La2Ag3AuSi4 (C222, no. 21), P = 4.5 GPa by PET-MAD-S 1.6 (machine-learned potential) → lowest optical-branch frequency at the BZ center (negative for an imaginary mode) 74.98 1/cm